Calculated properties

DyRuSi₂ in P2₁/m by DFT-r2SCAN => density 7.57 g/cm³, energy above competing phases 2 meV/atom, states at Fermi level 0.38 per eV per atom
YBi11W4Te4O42 in P1 by r2SCAN+U => density 8.68 g/cm³, energy above competing phases 12 meV/atom